DFT results

Crystal  Space group  System  Method  a-axis lattice constant [Å]  c-axis lattice parameter [Å]  Average of the 8 shortest interatomic distances from the doping site [Å]  ΔV$_{atom}$/V$_{atom}$ [%]
Sr$_3$LaPd$_4$  P4/mmm, No. 123  Ag$_{\mathrm{Pd}}$ (8-fold site), site fraction 1/16  DFT-r2SCAN  3.699  14.97  3.276  0.779